an isolated pair of neutral S and V atoms, lowest electronic state found by scalar-relativistic r2SCAN => highest occupied orbital energy (1.8 Å apart) -4.18 eV